Calculated properties

## BaAsS3 (space group Pna21)
r2SCAN+rVV10 results
quadrupole coupling size (As): 59.3 MHz
highest NQR line (As): 32.5 MHz

## rhombohedral (CH6N3)(BF4) (space group R3m, rhombohedral)
r2SCAN+rVV10 results
mean electron effective mass: 2.60 m_e

## Li4CoTiO6 (space group C2)
r2SCAN+U shifted to the HSE06 gap results
refractive index at long wavelengths: 2.25
electronic permittivity: 5.07
refractive index at 589 nm: 2.39
birefringence at long wavelengths: 0.174
birefringence at 589 nm: 0.227
Abbe number: 11

## tetragonal Al2 Mo1 Zn1 (space group I4/mmm, tetragonal)
DFT (r2SCAN) results
field gradient Vzz (Mo): -13.9 ×10²¹ V/m²
field gradient's asymmetry (Mo): 0.00
quadrupole coupling size (Mo): 7.40 MHz
highest NQR line (Mo): 2.22 MHz
field gradient Vzz (Zn): 7.57 ×10²¹ V/m²
field gradient's asymmetry (Zn): 0.00

## tetragonal Cu3 In1 La2 Sn4 (space group P-4m2, tetragonal)
DFT (r2SCAN) results
states at the Fermi level per eV per atom of its element (La 5d): 0.22
states at the Fermi level per eV per atom of its element (La 4f): 0.076
states at the Fermi level per eV per atom of its element (Cu 3d): 0.045
states at the Fermi level per eV per atom of its element (In 5s): 0.031
states at the Fermi level per eV per atom of its element (In 5p): 0.039
states at the Fermi level per eV per atom of its element (Sn 5s): 0.018

## monoclinic Hg1 Mg2 Te3 (space group Cc, monoclinic)
r2SCAN+rVV10 results
mean Bader basin volume (Mg): 7.6 Å³
mean Bader basin volume (Hg): 29.7 Å³
mean Bader basin volume (Te): 52.6 Å³

## monoclinic MgGeF6·6H2O (space group P2_1/c, monoclinic)
r2SCAN+rVV10 results
mean electron effective mass: 0.64 m_e

## triclinic Ca1 O14 P4 V2 (space group P-1, triclinic)
r2SCAN+U results
shear modulus: 48.6 GPa
Young's modulus: 122 GPa
Poisson ratio: 0.25
density: 3.21 g/cm³
hydrostatic bulk modulus: 72.7 GPa
universal anisotropy index: 1.6

## rhombohedral Ho1 Pm3 S8 Tl4 (space group R-3m, rhombohedral)
r2SCAN+rVV10 results
electron mass (in the ab plane): 0.70 m_e
electron mass (along c): 6.9 m_e

## (HNO3)(XeF2) (space group Pnma)
r2SCAN+rVV10 results
bulk over shear modulus: 2.18
longitudinal sound speed: 2.70 km/s
transverse sound speed: 1.44 km/s
mean sound speed: 1.61 km/s
Debye temperature: 199 K
minimum lattice thermal conductivity: 0.54 W/(m K)

## cubic Mn2 Si1 Ta1 (space group Fm-3m, cubic)
r2SCAN + SOC results
orbital moments (spins along a, Mn): 0.025 μB
orbital moments (spins along a, Ta): -0.019 μB

## KLaMgBr6 (space group P-31c)
r2SCAN + SOC results
valence spin splitting: 0.00 meV
valence spin splitting coefficient α: 0.00 eV Å
conduction spin splitting: 0.00 meV
conduction spin splitting coefficient α: 0.00 eV Å